DFT results

Task: estimate the RPBE//r2SCAN+rVV10 result for the reaction O-SiH3* + H2Se → O-SiH2(SeH)* + H2 (co-reactant's ligand exchange; following O-H* + SiH3(NiPr2) → O-SiH3* + HNiPr2; the grafted Si is bonded to one O of the surface) on α-cristobalite SiO2(101) with a single-silanol density of 4.9 nm⁻² (slab area 1.63 nm² per cell) (remark: r2SCAN+rVV10 missed its lab check on barriers).
Answer: activation barrier (from the adsorbed state) 1.67 eV, transition-state energy (relative to the separated reactants) 1.64 eV and reverse barrier (from the adsorbed products) 2.15 eV